Computed values

PdFe5B2 (Immm) (no spin) was studied in TASK, where its DOS near E_F (about ±0.4 eV) equals 1.331 states/eV per atom.

Within rVV10+SOC, NbVS2Se2 (P-3m1, no. 164) (spins ferromagnetic) is found to have a DOS near E_F (about ±0.4 eV) of 0.625 states/eV per atom, a largest on-site spin moment of 0.804 μ_B and a maximum absolute local orbital moment of 0.010 μ_B.

Co2HfZr2S8 (C2/m, no. 12) was studied in r²SCAN (remark: doubtful: a missing or small moment may come from starting with too little spin, or none), where its DOS near E_F (about ±0.4 eV) equals 0.398 states/eV per atom.

ordered NbVRuAl0.75Ga0.25 (P-43m, no. 215) was studied in MS-PBEl, where its DOS near E_F (about ±0.4 eV) equals 0.210 states/eV per atom, its spin polarization around the Fermi energy equals -16.01 % and its largest on-site spin moment equals 2.301 μ_B.

Within r²SCAN, U4Te3O4 (I4/mmm, no. 139) (+3% uniaxial strain along [001]) (remark: doubtful) is found to have a DOS near E_F (about ±0.4 eV) of 0.924 states/eV per atom and a spin polarization around the Fermi energy of 99.00 %.

Within r²SCAN, MnFeAu4Pd3 (P1, no. 1) is found to have a DOS near E_F (about ±0.4 eV) of 0.479 states/eV per atom, a spin polarization around the Fermi energy of -39.37 % and a largest on-site spin moment of 4.317 μ_B.

Sn6Ge5C (P3m1, no. 156) was studied in MS0, where its DOS near E_F (about ±0.4 eV) equals 0.223 states/eV per atom.

Within AM05+SOC, orthorhombic MnCoSi (Pnma, no. 62) (+2% biaxial strain in the (001) plane) is found to have a DOS near E_F (about ±0.4 eV) of 0.707 states/eV per atom, a largest on-site spin moment of 2.827 μ_B and a maximum absolute local orbital moment of 0.030 μ_B. As measured, unstrained MnCoSi (TiNiSi type, Pnma) has an ordered moment of 3 μB (for Mn, approximate).